DFT results

We ran RPA@r2SCAN on PtMgIn (F-43m) and found that its energy of mixing from PtIn2 and PtMg2 in the Fm-3m structure is -33.64 meV/atom.